Computed values

- hydroxylated monoclinic HfO2(001) surface (7.6 bridging OH/nm²), surface O atom (bonded to 2 Hf, and to B of the adsorbate; 0.2 Å below the adsorbate-free surface's top heavy atom) beside reacted B2H6 (rearranged), coverage 0.95 per nm²: HSE06 ΔSCF on r²SCAN+rVV10 geometries (remark: its lab check passed, but had no case like this; other products may be lower) O 1s core-level binding energy (CLBE, from the surface's pre-adsorption vacuum level, aligned to one measured peak) 536.14 eV, oxygen 1s core-electron binding energy shift (ΔCEBE) from the same level in the substrate 0.83 eV